DFT results

1. Ba2 S5 Sc1 Y1 [#36], electrons in the conduction band: HSE06 + spin-orbit coupling highest power factor over relaxation time (300 K) 3.5 ×10¹⁰ W/(m K² s), highest power factor over relaxation time (600 K) 9.8 ×10¹⁰ W/(m K² s), highest power factor over relaxation time (900 K) 16 ×10¹⁰ W/(m K² s)
2. Ca4CoO6 [R-3c]: r2SCAN+U nearest neighbours (Co–O) 1.92 Å, nearest neighbours (Ca–O) 2.28 Å
3. Pr2O2S [P-3m1]: DFT (r2SCAN) strongest infrared line 344 cm-1, strongest infrared line's intensity 1931 km/mol, total infrared intensity 3922 km/mol, highest polar longitudinal frequency 527 cm-1
4. ZnP2O6 [Cc]: DFT (r2SCAN) powder d 0.26 pm/V, largest d with pump and harmonic polarised alike 0.41 pm/V, Miller ratio 0.081 pm/V
5. Au2 Ba1 Ge1 S4 [#20], calculated at 300 K: DFT (r2SCAN) lattice thermal conductivity (a) 1.8 W/(m K), lattice thermal conductivity (b) 0.66 W/(m K), lattice thermal conductivity (c) 0.57 W/(m K)
6. Ga1 O4 V1 [#12], hole transport: HSE06 + spin-orbit coupling Seebeck coefficient at 600 K (doping 1e+18 per cm³) 796 μV/K, Seebeck coefficient at 600 K (doping 1e+19 per cm³) 598 μV/K, Seebeck coefficient at 600 K (doping 1e+20 per cm³) 400 μV/K, Seebeck coefficient at 600 K (doping 1e+21 per cm³) 206 μV/K
7. Sr2RhZrO6 [C2/m]: DFT (r2SCAN) formation energy -2.73 eV per atom
8. Ca3 Ga2 O12 Si1 Sn2 [#142]: DFT (r2SCAN) isochoric specific heat at 298 K 0.513 J/(g K)
9. Se3 Si2 Te1 [#8], hole transport: HSE06 + spin-orbit coupling Seebeck coefficient at 300 K (doping 1e+18 per cm³) 615 μV/K, Seebeck coefficient at 300 K (doping 1e+19 per cm³) 418 μV/K, Seebeck coefficient at 300 K (doping 1e+20 per cm³) 227 μV/K, Seebeck coefficient at 300 K (doping 1e+21 per cm³) 72 μV/K
10. Ni2 O6 Sr3 [#167], calculated at 600 K: r2SCAN+U lattice thermal conductivity within one 100 nm grain (a) 2.0 W/(m K), lattice thermal conductivity within one 100 nm grain (b) 2.0 W/(m K), lattice thermal conductivity within one 100 nm grain (c) 2.5 W/(m K)
11. Mg1 O6 Pd1 Te1 [#163], electrons in the conduction band: HSE06 + spin-orbit coupling highest power factor over relaxation time (300 K) 20 ×10¹⁰ W/(m K² s), highest power factor over relaxation time (600 K) 27 ×10¹⁰ W/(m K² s), highest power factor over relaxation time (900 K) 28 ×10¹⁰ W/(m K² s)
12. Nd3 Pt2 [#148]: DFT (r2SCAN) resistivity rise at 300 K 0.34 % per K, resistivity at 77 K 48 μΩ cm, resistivity of 8nm wire along best of three axes at 300 K 240 μΩ cm, current weighted mean free path at 300 K 1.5 nm, Drude lifetime at 300 K 5.2 fs, electronic thermal conductivity by Wiedemann Franz at 300 K 3.5 W/(m K)